formula & space group & case & method & remark & result \\
\hline
HfO₂ with an interfacial layer of SiO₂ on Si₀.₇₅Ge₀.₂₅(001) strained to match silicon & - & Si atom (bonded to 1 H at 1.49 Å, 2 Si at 2.35 to 2.36 Å and 1 Ge at 2.40 Å; bonded to the added H; 1.5 Å into the Si0.75Ge0.25 from the Si0.75Ge0.25/SiO2 interface at the channel's upper face) at a Si vacancy with added H (charge 0; spin moment 1 μB; 2.7 Å into the Si0.75Ge0.25 from the Si0.75Ge0.25/SiO2 interface at the channel's upper face) in a stack & HSE & one small model of the interface; the alloy is an ordered stand-in & intrinsic-atomic-orbital (IAO) charge of Si (ground state) -0.06 e \\
Al(CH₃)₂Cl adsorbate on D0₂₃-type ZrAl₃(110), Al termination & - & - & optB88-vdW//rev-vdW-DF2 & the same calculation in rev-vdW-DF2 missed its lab check; some starts fell apart, so it may be short-lived & adsorption energy (negative if bound) -1.42 eV; formation energy (against Al(s), CH4(g), HCl(g) and H2(g)) -1.49 eV \\
tetragonal Ta₄N₅ & I4/m & Pt incorporated on the Ta sublattice (PtTa) & PBEsol on r2SCAN geometries & not checked against measurements & solution energy (against bulk Pt and bulk Ta) 5.80 eV \\
clean Ti(0001) surface & - & Mo atom (in C4MoO4; bonded to 4 C, and to 2 Ti of the surface) of reacted Mo(CO)6 (split into C4MoO4 (on Ti), C (on Ti), O (on Ti) and CO (on Ti)), areal coverage of 0.84 per square nanometer & RPBE ΔSCF on r2SCAN+rVV10 geometries & its lab check passed, but had no case like this; its calibration, in a metal, may not carry over; other products may be lower; less sure for a transition metal in a compound & core-level Mo 3d5/2 binding energy (from the Fermi level, calibrated to one measured line) 227.81 eV \\